DFT results

YGe2TaO8 (I-4m2, no. 119), S at the O position (site 1 of 2), 3.12% S by hybrid DFT (HSE06) → calculated largest energy gap near the Fermi level 4.154 eV, calculated highest occupied to lowest unoccupied eigenvalue gap 4.154 eV
Sb2Se2Te (R-3m, no. 166) by DFT-LDA → calculated largest energy gap near the Fermi level 0.367 eV, calculated highest occupied to lowest unoccupied eigenvalue gap 0.367 eV
AlGaIn2As4 (R3m, no. 160) by hybrid DFT (HSE06) → calculated largest energy gap near the Fermi level 0.774 eV, calculated highest occupied to lowest unoccupied eigenvalue gap 0.774 eV
PtSrH4 (Immm, no. 71) by WC → calculated largest energy gap near the Fermi level 1.420 eV, calculated highest occupied to lowest unoccupied eigenvalue gap 1.420 eV
SrSi2-type BaSi2, Zr at the Ba position, 1 in 8 by CAM-B3LYP (remark: doubtful) → calculated largest energy gap near the Fermi level 2.611 eV, calculated highest occupied to lowest unoccupied eigenvalue gap 2.611 eV; vs observed: undoped BaSi2 (orthorhombic, BaSi2 type, Pnma): band gap 1.3 eV (300 K, indirect; one of two listed values)
BeZnTe2 (P-4m2), neutral Te vacancy, 32-atom cell by hybrid DFT (HSE06) → calculated largest energy gap near the Fermi level 2.535 eV, calculated highest occupied to lowest unoccupied eigenvalue gap 2.535 eV
Hg2Zn3S4Se (I-4m2), neutral Zn-on-Hg antisite, 30-atom cell by B1WC → calculated largest energy gap near the Fermi level 1.592 eV, calculated highest occupied to lowest unoccupied eigenvalue gap 1.592 eV
TaAgCl6 (R-3, no. 148), Au at the Ag position, 1 in 4 by hybrid DFT (HSE06) → calculated largest energy gap near the Fermi level 2.271 eV, calculated highest occupied to lowest unoccupied eigenvalue gap 2.271 eV
Pt3Se4Te2, neutral Te vacancy defect (site 2 of 2) in a sheet, 27-atom cell by hybrid DFT (HSE06) (remark: doubtful) → calculated largest energy gap near the Fermi level 0.425 eV, calculated highest occupied to lowest unoccupied eigenvalue gap 0.425 eV
Zn4SSeTe2 (R3m, no. 160), neutral S-on-Te antisite defect (site 1 of 2), 32-atom cell by DD-PBE0 → calculated largest energy gap near the Fermi level 1.299 eV, calculated highest occupied to lowest unoccupied eigenvalue gap 1.299 eV
OsBaTeO6 (P312, no. 149), neutral Ba self-interstitial, 27-atom cell by rSCAN (remark: doubtful: the run may have ended in a false, metastable or unconverged electronic or spin state) → calculated largest energy gap near the Fermi level 0.403 eV, calculated highest occupied to lowest unoccupied eigenvalue gap 0.000 eV
In2ScRbCl6 (R3, no. 146), neutral Rb vacancy defect, 40-atom cell by MN15 (remark: doubtful) → calculated largest energy gap near the Fermi level 2.790 eV, calculated highest occupied to lowest unoccupied eigenvalue gap 2.790 eV
galena (PbS), Sn at the Pb position, 3.7% Sn by hybrid DFT (HSE06) → calculated largest energy gap near the Fermi level 0.797 eV, calculated highest occupied to lowest unoccupied eigenvalue gap 0.797 eV; vs observed: undoped PbS (Fm-3m): band gap 0.42 eV (300 K)
Ba2LaNbO6 (C2/m), Sb substituting for Nb, 1 in 4 by DFT (PBEsol) → calculated largest energy gap near the Fermi level 3.212 eV, calculated highest occupied to lowest unoccupied eigenvalue gap 3.212 eV
CuY3GeSe7 (P6_3, no. 173), Si at the Ge position, 1 in 4 by DFT (PBEsol) → calculated largest energy gap near the Fermi level 1.153 eV, calculated highest occupied to lowest unoccupied eigenvalue gap 1.153 eV
AgLaSrSeTe2 (Cmcm, no. 63), As at the Se position, 1 in 6 by optPBE-vdW → calculated largest energy gap near the Fermi level 1.043 eV, calculated highest occupied to lowest unoccupied eigenvalue gap 0.000 eV
TiZn2O4 (Imma, no. 74), Ga at the Zn position (4-fold site), 1 in 8 by PBE0-1/3 → calculated largest energy gap near the Fermi level 2.784 eV, calculated highest occupied to lowest unoccupied eigenvalue gap 0.000 eV; vs observed: undoped TiZn2O4 (cubic inverse spinel, Fd-3m): optical gap 3.44 eV (direct Tauc plot, phase assigned within multiphase powder, diffuse reflectance Tauc plot)
SiTe (Cmc21), Sn substituting for Si, 1 in 24 by DFT-LDA → calculated largest energy gap near the Fermi level 0.262 eV, calculated highest occupied to lowest unoccupied eigenvalue gap 0.262 eV; vs observed: undoped SiTe (amorphous): optical gap 1.24 eV (mobility edge to mobility edge transition, pump-probe reflectivity)
Pb3SrTe4 (Cmmm, no. 65), neutral Te vacancy defect (next to 5 Pb and 1 Sr), 32-atom cell by DFT (r2SCAN) → calculated largest energy gap near the Fermi level 0.631 eV, calculated highest occupied to lowest unoccupied eigenvalue gap 0.631 eV
Na2KCsTe2 (P4mm, no. 99) by DFT-LDA → calculated largest energy gap near the Fermi level 1.671 eV, calculated highest occupied to lowest unoccupied eigenvalue gap 1.671 eV
In3Sc4YN8 (C2/m, no. 12), O at the N position (next to 2 In, 2 Sc and 2 Y), 1 in 16 by hybrid DFT (HSE06) → calculated largest energy gap near the Fermi level 1.955 eV, calculated highest occupied to lowest unoccupied eigenvalue gap 0.000 eV
Y2GeCl2 (R-3m, no. 166), neutral H interstitial defect, 35-atom cell by HSE06+D3(BJ) → calculated largest energy gap near the Fermi level 0.348 eV, calculated highest occupied to lowest unoccupied eigenvalue gap 0.000 eV
K5AgO2Cl2 (Cmmm), neutral K vacancy (14-fold site), 30-atom cell by DFT-LDA → calculated largest energy gap near the Fermi level 1.887 eV, calculated highest occupied to lowest unoccupied eigenvalue gap 0.000 eV
TiSi7C8 (P3m1) by B3PW91 → calculated largest energy gap near the Fermi level 1.959 eV, calculated highest occupied to lowest unoccupied eigenvalue gap 1.959 eV
Hg5CdSTe5 (Cm, no. 8), neutral Te-on-Hg antisite defect (site 5 of 5), 36-atom cell by HISS (remark: doubtful) → calculated largest energy gap near the Fermi level 0.528 eV, calculated highest occupied to lowest unoccupied eigenvalue gap 0.528 eV
YAgS2 (P212121), As substituting for S (site 2 of 2), 1 in 16 by DFT-LDA → calculated largest energy gap near the Fermi level 1.034 eV, calculated highest occupied to lowest unoccupied eigenvalue gap 0.000 eV
VOF2 (Cc, no. 9), Cr at the vanadium position, 1 in 8 by HISS (remark: doubtful: the cell isn't fully relaxed) → calculated largest energy gap near the Fermi level 3.693 eV, calculated highest occupied to lowest unoccupied eigenvalue gap 3.693 eV, total magnetic moment per cell 9 μ_B, maximum local spin moment 2.533 μ_B
Pb4S3Te (Pm) by WC → calculated largest energy gap near the Fermi level 0.394 eV, calculated highest occupied to lowest unoccupied eigenvalue gap 0.394 eV
Ti2ScKO6 (C2/c, no. 15), Sn at the Sc position, 1 in 4 by r²SCAN0 → calculated largest energy gap near the Fermi level 2.751 eV, calculated highest occupied to lowest unoccupied eigenvalue gap 2.529 eV, total magnetic moment per cell 1 μ_B, maximum local spin moment 0.150 μ_B
Pt2Hf2S3Se5 (P3m1, no. 156) by HSE06+D3(BJ) → calculated largest energy gap near the Fermi level 0.720 eV, calculated highest occupied to lowest unoccupied eigenvalue gap 0.720 eV
MnTe (I-4m2) by HSEsol → calculated largest energy gap near the Fermi level 2.786 eV, calculated highest occupied to lowest unoccupied eigenvalue gap 2.786 eV, maximum local spin moment 4.577 μ_B; vs observed: MnTe (NiAs type, P63/mmc): optical gap 1.3 eV (approximate value), ordered moment 5 μB (for Mn)
Zn3HgTe4 (Pm, no. 6) by DFT (PBEsol) → calculated largest energy gap near the Fermi level 0.555 eV, calculated highest occupied to lowest unoccupied eigenvalue gap 0.555 eV